crystal & symmetry & case & functional & remark & result \\
\hline
CdZnS2 & P-4m2 & at 4.5 GPa & PBE+D3 & - & hole effective mass m_h* harmonically averaged over directions 0.330 mₑ \\
lithium strontium gallium telluride Li3SrGaTe4 & P-43m & - & GGA-PBEsol & - & hole effective mass m_h* harmonically averaged over directions 0.832 mₑ; arithmetic mean of the Voigt and Reuss shear moduli 9.51 GPa; E_VRH 25.95 GPa; C11 47.53 GPa; C12 24.02 GPa \\
scandium orthotantalate (ScTaO4) & P-4m2 & - & GGA-PBE & - & hole effective mass m_h* harmonically averaged over directions 1.324 mₑ \\
sodium copper oxide NaCu7O4 & C2/m & - & GGA-PBE & doubtful & hole effective mass m_h* harmonically averaged over directions 1.145 mₑ \\
InGa2Al3P6 & Pm & +0.5% biaxial strain in the (010) plane & GGA-PBE & - & hole effective mass m_h* harmonically averaged over directions 0.316 mₑ \\
Sb2OTe2 & - & isolated sheet, under an in-plane biaxial strain of -1.5% & GGA-PBE & - & hole effective mass m_h* harmonically averaged over directions 0.463 mₑ; E(ε) − E(0) 3.261 meV/atom; average in-plane stress (tensile positive) -0.710 N/m \\
zirconium chloride (ZrCl4) & P2/c & external pressure of 1.5 GPa & PBE+D2 & doubtful & hole effective mass m_h* harmonically averaged over directions 1.517 mₑ \\
zincospiroffite (Zn2Te3O8) & - & - & GGA-PBEsol & doubtful & hole effective mass m_h* harmonically averaged over directions 4.460 mₑ \\
lithium metatantalate (LiTaO3) & C2/c & biaxially strained by -2% in the (100) plane & GGA-PBE & doubtful & hole effective mass m_h* harmonically averaged over directions 1.899 mₑ \\
Ge5SiN8 & F-43m & - & GGA-PBEsol & - & hole effective mass m_h* harmonically averaged over directions 0.688 mₑ \\
spinel magnesium gallium oxide & - & biaxially strained by -2% in the (001) plane & GGA-PBEsol & doubtful & hole effective mass m_h* harmonically averaged over directions 1.398 mₑ \\
AlBN2 & P-4m2 & biaxially strained by -2% in the (100) plane & GGA-PBEsol & doubtful & hole effective mass m_h* harmonically averaged over directions 0.743 mₑ \\
indium gallium aluminum phosphide InGaAlP3 & Imm2 & +3% biaxial strain parallel to (001), zero out-of-plane strain & GGA-PBE & - & hole effective mass m_h* harmonically averaged over directions 0.189 mₑ; E(ε) − E(0) 19.39 meV/atom; direction-averaged in-plane stress σ_ip (positive for tension) 4.250 GPa \\
In2AlP2As & P3m1 & biaxially strained by +1.5% in the (0001) plane & r²SCAN & - & hole effective mass m_h* harmonically averaged over directions 0.220 mₑ \\
PbZnSSe & P3m1 & - & LDA & - & hole effective mass m_h* harmonically averaged over directions 0.637 mₑ \\
ordered Ga0.5Al0.5N & P3m1 & uniaxial ε_[1-100] = +2%, ε_⊥ = 0 & GLLB-SC & - & hole effective mass m_h* harmonically averaged over directions 0.690 mₑ \\